Sr3Sc2O6 in I4/mmm by DFT-r2SCAN → E_f -3.37 eV per atom
YOs4Ge2 in P42/mnm by DFT-PBEsol → E_f -0.24 eV per atom
Nb2WB2 in P4/mbm by DFT-r2SCAN → E_f -0.69 eV per atom
V2WC3 in P63/mmc by DFT-r2SCAN → E_f -0.34 eV per atom
Fe3CoSi8 in C2/m by DFT-r2SCAN → E_f -0.27 eV per atom
SiO2 in P61 by DFT-r2SCAN → E_f -3.01 eV per atom [experiment: SiO2 (phase not stated): formation enthalpy = -3.15 eV/atom (298 K, crystalline)]
Ca2Bi2O7 in Fd-3m by DFT-r2SCAN → E_f -1.84 eV per atom
CaCo2O4 in Pmmn by DFT-PBEsol → E_f -1.73 eV per atom